Simulation summary

According to DFT-PBEsol, tetragonal Ni2AuZn [I4/mmm] has a cell volume per atom of 13 A^3/atom.

At the DFT (r2SCAN) level, WPt5 [P4/mmm] (remark: without LO-TO splitting) shows a highest phonon wavenumber at q = 0 (without LO–TO splitting) of 185 cm^-1.

At the TASK level, monoclinic Ag2MgZrSeS3 [Pm] shows an electron effective mass m* of 0.64 mₑ.

At the DFT (r2SCAN) level, Cr2Cu2SbS6 [C2/m] (spins up-up-down) shows a density of electronic states g(E) within roughly 0.4 eV on either side of the Fermi level of 0.178 states/eV per atom, a spin polarisation of the electronic states near the Fermi level of 9.62 %, a max. atomic spin moment ms of 2.678 μB and a total energy with respect to the solution started from parallel spins of 115.1 meV per Cr atom.